Calculations on the reaction N2H4* → 2 NH2* on Ir(211) precovered with 1.6 (MeCp) per nm² (1.82 nm² surface supercell) with RPBE//rev-vdW-DF2 (remark: the clean surface's cell may differ in width) yield a transition-state destabilization relative to the clean surface, both energies referenced to the gas (positive = less stable) of 0.47 eV.
Calculations on a defect pair of Mg on the Si site and B on the Si site in beta-Si3N4 in No. 176 (charge 0, spin 1/2, about C1 symmetry, nucleus: N with 1 N at 1.44 Å, 1 Si at 1.85 Å and 1 Mg at 2.06 Å, with the most spin) with DD-PBE0 on HSE06 geometries yield an a_iso(¹⁴N) of 35.3 MHz, an axial part b of the ¹⁴N hyperfine interaction (A∥ = a_iso + 2b) of 38.8 MHz, a ¹⁴N quadrupole coupling constant e²qQ/h of -6.15 MHz and a N↑ − N↓ in the atom's Voronoi cell of 0.739 electrons.
With r²SCAN with semicore states, we obtain for an In atom (bonded to 6 O at 2.16 to 2.33 Å) in amorphous In-Zn oxide (In:Zn = 2:1) (defect-free, quenched sample 4) (remark: such values missed their lab check, which had only other elements; a learned potential made the glass) a QCC C_Q for In-115 of -89 MHz.
Calculations on the elementary step HCHO* → CH2* + O* on CH2CHCHCH2-covered Ru(0001) with 2.0 preadsorbed CH2CHCHCH2 per nm² (1.02 nm² surface supercell) with optB88-vdW//rev-vdW-DF2 (remark: the same calculation in rev-vdW-DF2 missed its lab check on clean surfaces' barriers; any barrier to entering the layer is left out) yield a transition-state level on the energy profile, with the gas-phase reactant as zero of -0.56 eV.
With PBEsol, we obtain for Si GB diffusion in fcc Rh (along the Σ7 (321)[-111] symmetric tilt GB) (remark: the same calculation in r2SCAN missed its lab check; may depend on the cell's width) an E_m(Si_i) along [-111], interstitial or interstitialcy of 2.18 eV.
Calculations on gaseous SiF2(OtBu) (name: (tert-butoxo)difluorosilicon) with binary-encounter-Bethe (BEB) theory on Hartree-Fock orbitals with an ωB97M-V threshold (remark: this method missed its lab check) yield a maximum total electron-impact ionization cross section of 15.2 Å².
Calculations on a Zn atom (bonded to 4 O; 3.51 Å from the defect) at an O vacancy with one H 3.4 Å away (charge -1; as H on metal; the missing O was bonded to 2 In, 1 Ga and 1 Zn; the metals nearest to the vacant site are In at 1.9 Å, In at 1.9 Å, In at 2.5 Å, Zn at 2.5 Å and Ga at 3.3 Å) in amorphous 3:1:1 indium-gallium-zinc oxide with HSE06 on r²SCAN geometries (remark: such values missed their lab check; a learned potential made the glass; metals trap two of the electrons, and in HSE06 such forms are almost never as stable as charge +1) yield a ⁶⁷Zn quadrupolar coupling constant C_Q of 7.8 MHz.
Calculations on Li_i at the P-terminated core of the 90° Shockley partial in cubic GaP in No. 216 (Burgers vector 1/6⟨112⟩, line along ⟨110⟩, glide plane (111), core structure: glide set, with the double-period reconstruction, one defect per 15.4 Å of line) with r2SCAN yield a d_NN(Li), bulk, q = +1 of 2.39 Å and a Lowdin charge of Li, bulk defect in charge state +1 of 0.77 e.
Calculations on an N atom (bonded to 2 C and Ta; N-C 1.44 to 1.46 Å, N-Ta 2.05 Å) of intact adsorbed Ta(NMe2)5 on clean TiN(100) slab (at a coverage of 0.86/nm²) with PBEsol ΔSCF on r²SCAN+rVV10 geometries (remark: not checked against measurements; the hole is probably overscreened in this small cell) yield a core-level N 1s binding-energy shift (relative to N bonded to 2 C and Ta in gaseous Ta(NMe2)5, a mean over 5 such atoms, after adding the adsorbate-free surface's work function) of -1.40 eV.
Calculations on Zn on the Ti site in rutile (TiO2) (net spin moment: 1 μB for charge -1, 0 μB for charge -2) with HSE06 + one-dimensional multiphonon theory (remark: one charge is never the lowest (negative U); depends on the cell's size; the host also self-traps holes; from an extrapolated curve; other routes probably dominate; such values missed their lab check badly, and real capture can be far faster) yield a hole-capture cross section of the -2 charge state at room temperature, direct multiphonon process of 1.1e-16 cm², a hole-capture cross section of the -2 charge state at 150 K, direct multiphonon process of 2.6e-18 cm², a hole-capture cross section of the -2 charge state at 450 K, direct multiphonon process of 6e-16 cm², a direct multiphonon hole capture coefficient at room temperature for the defect in charge state -2 of 8.2e-10 cm³/s and an E_a of the hole-capture cross-section σ_p(T) around 300 K (initial charge state q = -2) of 0.12 eV.
With LAK on r²SCAN geometries, we obtain for an In atom (bonded to 6 O at 2.07 to 2.41 Å) in amorphous 3:2:1 indium-gallium-zinc oxide (quenched sample no. 8, free of defects) (remark: such values missed their lab check, which had only other elements; a learned potential made the glass; the sign means little, as η is near 1) a QCC C_Q for In-115 of -204 MHz.
With PBEsol ΔSCF on r²SCAN+rVV10 geometries, we obtain for a C atom (bonded to 3 H and Si; one of 3 alike) of intact adsorbed SiHMe3 on pristine (-111) facet of m-ZrO2 (at a coverage of 0.75/nm²) (remark: not checked against measurements; at best metastable, as a reacted form is lower) a core-level C 1s binding-energy shift (relative to C bonded to 3 H and Si in gaseous SiHMe3) of -0.28 eV.
With DD-PBE0 on HSE06 geometries, we obtain for a defect pair of Ta on the Hf site and La on the Zr site in ordered Hf0.5Zr0.5O2 in No. 7 (polar orthorhombic phase, Hf and Zr in alternate (001) planes, charge +1, spin 1/2, about C1 symmetry, nucleus: Hf with 7 O at 2.01 to 2.33 Å, 2.08 Å from the atom with the most spin) (remark: a lower, rearranged state exists) a N↑ − N↓ in the atom's Voronoi cell of -0.011 electrons.
With DD-PBE0 on HSE06 geometries, we obtain for a defect pair of H in an interstitial position and S on the O site in monoclinic HfO2 (charge 0, spin 1/2, on the O site with 3 Hf at a mean 2.08 Å, about C1 symmetry, nucleus: Hf with 1 H at 1.98 Å, 6 O at 2.05 to 2.39 Å and 1 S at 2.39 Å, 1.98 Å from the atom with the most spin) (remark: this charge is never the stable one; the isotropic part lacks core polarization) an isotropic component of the ¹⁷⁷Hf hyperfine tensor of -17.4 MHz and a ¹⁷⁷Hf dipolar HFC A_dip (A∥ = A_iso + 2A_dip) of 8.01 MHz.
Calculations on an In atom (bonded to 4 O; to 5 O without the defect; 3.89 Å from the defect) at an O vacancy with one H 3.3 Å away (charge -1; as H on metal; the missing O was bonded to 1 In and 2 Ga; the metals nearest to the vacant site are In at 1.5 Å, Ga at 1.7 Å, Ga at 2.7 Å, Ga at 3.5 Å and In at 3.7 Å) in amorphous In-Ga oxide (In:Ga = 1:1) with r2SCAN (remark: not checked against measurements; a learned potential made the glass; metals trap two of the electrons, and in HSE06 such forms are almost never as stable as charge +1; without the cell's charged background, about 0.2 eV higher per unit of positive charge; with the core hole its sign may differ) yield an initial-state chemical shift of the In 1s binding energy from its mean in the defect-free film of 0.65 eV and a defect-induced initial-state shift in the In 1s binding energy of the same atom of 0.42 eV.
With r²SCAN on HSE06 geometries, we obtain for a defect pair of Zn on the Al site and Hf on the Al site in wurtzite AlN (charge +1, spin 1/2, about Cs symmetry, nucleus: N with 3 Al at 1.85 to 1.88 Å and 1 Zn at 1.96 Å, 3.31 Å from the atom with the most spin, mean of 2 alike) (remark: in a test radical the isotropic part was over 25% off the all-electron value) an a_iso(¹⁴N) of 3.80 MHz and an axial part b of the ¹⁴N hyperfine interaction (A∥ = a_iso + 2b) of 3.48 MHz.
Calculations on N(CH3)2* → CH3NCH2* + H* on Pt(111) with optB88-vdW//rev-vdW-DF2 (remark: not checked against measurements) yield a reaction energy for separately adsorbed reactants and products of -0.36 eV.
Calculations on gaseous AlH(NH3) (name: amminehydridoaluminium) with binary-encounter-Bethe (BEB) theory on G0W0 levels//ωB97X-D3(BJ) (remark: not checked against measurements) yield a total electron-impact ionization cross section Q_ion(8 eV) of 0.677 Å², a total electron-impact ionization cross section Q_ion(10 eV) of 1.81 Å², a total electron-impact ionization cross section Q_ion(12 eV) of 2.84 Å², a total electron-impact ionization cross section Q_ion(15 eV) of 4.18 Å², a total electron-impact ionization cross section Q_ion(20 eV) of 5.86 Å² and a total electron-impact ionization cross section Q_ion(30 eV) of 7.70 Å².
Calculations on a shorted capacitor of polar (Pca21) Hf0.5Zr0.5O2 (001) between Ti-ended TiN(111) electrodes (8 cation planes thick, ordered alloy, rock-salt TiN strained to fit the film, abrupt single-domain model, polarization counted from cubic fluorite, with Hf in place of all the outermost cations at its top interface, at the top electrode) with PBEsol with a finer k-mesh on r²SCAN+rVV10 geometries (remark: the same calculation in r2SCAN+rVV10 missed its lab check; includes any change in the interface's bonding) yield an electron barrier change ΔΦ_n upon polarization switching (away from the electrode minus toward it) of -0.17 eV.
With rev-vdW-DF2, we obtain for NO* → N* + O* on the Si-terminated HfSi(210) surface (b < c < a setting) (remark: not checked against measurements) a reaction energy for separately adsorbed reactants and products of -3.13 eV.
Calculations on the reaction SiH3CH3(g) + H* → SiH2CH3* + H2(g) (exchange with a surface group; the two bonds swap partners) at a surface Sn atom next to Ge on H-covered Ge(001)-2×1 (2.56 nm² cell) with ωB97M-V//r²SCAN+rVV10 with a CCSD(T) cluster correction (remark: not checked against measurements) yield an adsorption energy prior to reaction, negative for binding of -0.32 eV, an E(separated products) − E(separated reactants) of -0.40 eV, an energy of the adsorbed products relative to the separated reactants, before desorption of -0.42 eV and an E_des (product) of 0.02 eV.
Calculations on an O atom (bonded to 3 Ga; 2.57 Å from the defect) at interstitial H (charge -1; as H on metal; nearest metals Ga at 1.6 Å, Ga at 2.0 Å, Ga at 2.5 Å, Ga at 3.1 Å and Zn at 3.4 Å) in a-GaZnO (Ga:Zn = 2:1) with HSE06 on r²SCAN geometries (remark: such values missed their lab check; a learned potential made the glass; usually not the lowest form at this charge) yield an oxygen-17 quadrupolar coupling C_Q of 6.00 MHz.
Calculations on the reaction [CH3][N]1[SiH]2[N]([CH3])[C]12[CH3]* → cyclo[C(CH3)N(CH3)SiHN(CH3)]* on Ni/Si-terminated NiSi(010) (axes b < a < c) with optB88-vdW//rev-vdW-DF2 (remark: the same calculation in rev-vdW-DF2 missed its lab check; a pose with a barely broken bond is lower; it probably has a faster way to split; an earlier saddle may be higher; further bonds break past the saddle) yield an activation energy from the adsorbed reactant of 0.01 eV.
Calculations on a Ga atom (bonded to 5 O; 3.15 Å from the defect) at interstitial H (charge +1; as a hydroxyl; nearest metals Ga at 2.3 Å, Ga at 2.4 Å, Ga at 2.6 Å, Zn at 2.6 Å and Ga at 3.1 Å) in amorphous Ga-Zn oxide (Ga:Zn = 5:1) with HSE06 on r²SCAN geometries (remark: such values missed their lab check; a learned potential made the glass) yield a ⁷¹Ga quadrupolar coupling constant C_Q of -12.1 MHz.